* Fe (iron) (I4/mmm, No. 139), Ni substitutional (NiFe), doped with 3.12% nickel and biaxially strained by +3% in the (001) plane: GGA-PBE density of states within about 0.4 eV of the Fermi energy 0.962 states/eV per atom, spin polarisation near the Fermi level 7.77 %, cell spin magnetic moment 73.26 μB, max. atomic spin moment m<sub>s</sub> 2.416 μB
* TiNiSi<sub>2</sub>, (100) slab, around 8 Å in thickness, indices relative to the ordered structure's axes, outermost Ti exchanged for Zr: RPBE E<sub>vac</sub> − E<sub>F</sub> 3.8 eV
* alpha-tungsten, neutral lattice vacancy (VW), cell size N<sub>atoms</sub> = 32: GGA-PBE density of states within about 0.4 eV of the Fermi energy 0.457 states/eV per atom
* ordered W<sub>0.5</sub>Mo<sub>0.5</sub>N (Pmm2, No. 25): AM05 density of states within about 0.4 eV of the Fermi energy 0.525 states/eV per atom
* ZrTe<sub>2</sub> (zirconium ditelluride) (P-3m1, No. 164), two-dimensional structure, 1L nanosheet: LDA (remark: doubtful: it includes the strain energy of another functional's geometry) formation energy per atom -0.8 eV atom⁻¹
* Ni<sub>3</sub>Fe (I4/mmm, No. 139), (100) face, 3.5-Å-thick slab: EAM (force field) specific surface energy 1.8 J m-2
* Ga<sub>2</sub>AlAs<sub>3</sub> (P3m1, No. 156), Se substitutional on As (SeAs) (next to 3 Al and 1 Ga), sublattice concentration 1/12: GGA-PBEsol unit-cell parameter a 4.047 Å, unit-cell parameter c 9.842 Å, mean dopant–neighbour distance over the 4 closest atoms 2.563 Å, relative change in volume per atom 1.127 %
* ordered Ga<sub>1.5</sub>Al<sub>0.5</sub>O<sub>3</sub> (R3, No. 146), neutral vacancy on the Al sublattice (VAl), cell size N<sub>atoms</sub> = 40: PW91 cell spin magnetic moment 3 μB, max. atomic spin moment m<sub>s</sub> 0.250 μB
* CdZn<sub>5</sub>O<sub>6</sub> (P3m1, No. 156), neutral vacancy on the Cd sublattice (VCd), cell size N<sub>atoms</sub> = 48: vdW-DF-C09 (remark: doubtful: the moment doesn't fit the electron count, so bands are partly filled on this k-mesh) cell spin magnetic moment 1.635 μB, max. atomic spin moment m<sub>s</sub> 0.478 μB
* Co<sub>3</sub>NiCu<sub>2</sub> (C2/m, No. 12), (100) face, 4.1-Å-thick slab: SevenNet-0 (machine-learned potential) specific surface energy 1.6 J m-2
* ordered W<sub>0.25</sub>Mo<sub>0.75</sub>S<sub>2</sub> (Pmm2, No. 25): PBE0@PBE computed maximum gap around the Fermi energy 1.966 eV, computed electronic gap between occupied and empty levels 1.966 eV
* ScGe2SbTe5 (P3m1): HSE computed maximum gap around the Fermi energy 0.675 eV, computed electronic gap between occupied and empty levels 0.675 eV
* 1T-tin diselenide, two-dimensional structure, 4L: PBE+D3(BJ) computed smallest direct gap 0.889 eV; vs experiment: bulk SnSe2 (CdI2 type, P-3m1): smallest direct gap = 1.97 eV (single crystal, 77 K, allowed direct transitions, optical absorption edge)
* La<sub>2</sub>Sc<sub>8</sub>AlInN<sub>12</sub> (C2/m, No. 12): r²SCAN (remark: doubtful: the cell and its end members may not have kept one structure) enthalpy of mixing ΔH<sub>mix</sub> from the C2/m end members LaSc<sub>4</sub>InN<sub>6</sub> and LaSc<sub>4</sub>AlN<sub>6</sub> 2.470 meV per atom
* YOI (yttrium oxyiodide) (P4/nmm, No. 129), two-dimensional structure, 3L: GGA-PBEsol E<sub>vac</sub> − E<sub>CBM</sub> 2.9 eV
* TiSnS<sub>3</sub>Se (P3m1, No. 156), Te substitutional on Se (TeSe), sublattice concentration 1/4: PBE+D3(BJ) unit-cell parameter a 3.567 Å, unit-cell parameter c 11.86 Å, mean dopant–neighbour distance over the 3 closest atoms 2.801 Å, relative change in volume per atom 1.895 %
* Zr<sub>4</sub>C<sub>3</sub>N (Pm-3m, No. 221), neutral vacancy on the C sublattice (VC), cell size N<sub>atoms</sub> = 32: GGA-PBE average nearest-neighbor outward relaxation at the defect site 0.087 Å, greatest distance moved by any host atom 0.091 Å
* Pt<sub>3</sub>S<sub>2</sub>Se<sub>4</sub> (C2/m, No. 12), neutral vacancy on the Se sublattice (VSe) (site 1 of 2), relative to the pure elements, supercell of 27 atoms: GGA-PBE (remark: doubtful: it includes the strain energy of another functional's geometry) formation energy E<sub>f</sub> 1.5 eV
* NiIn2 (I4/mcm): TPSS density of states within about 0.4 eV of the Fermi energy 0.481 states/eV per atom
* WSTe, neutral vacancy on the S sublattice (VS) in a sheet, cell size N<sub>atoms</sub> = 36: GGA-PBE (remark: doubtful) ionisation energy 4.1 eV
* ordered Hf<sub>0.25</sub>Zr<sub>0.75</sub>O<sub>2</sub> (I-42m, No. 121): SevenNet-0 (machine-learned potential) V/N 12 A^3/atom
* Sr<sub>3</sub>CaZn<sub>2</sub>N<sub>4</sub> (Amm2, No. 38): PW91 (remark: doubtful: it includes the strain energy of another functional's geometry) enthalpy of mixing ΔH<sub>mix</sub> from the I4/mmm end members Ca<sub>2</sub>ZnN<sub>2</sub> and Sr<sub>2</sub>ZnN<sub>2</sub> 18.73 meV per atom
* TiSe (titanium monoselenide) (Pnma, No. 62): PET-OMAD-S (machine-learned potential) formation energy per atom -1.2 eV atom⁻¹; vs experiment: TiSe (phase not stated): formation enthalpy = -222 kJ/mol, or -1.15 eV/atom (298.15 K, provisional value, uncertainty 42 kJ/mol, phase homogeneity range uncertain, calorimetry)
* ordered GeTe<sub>0.5</sub>S<sub>0.5</sub> (Pm, No. 6): SCAN V/N 24 A^3/atom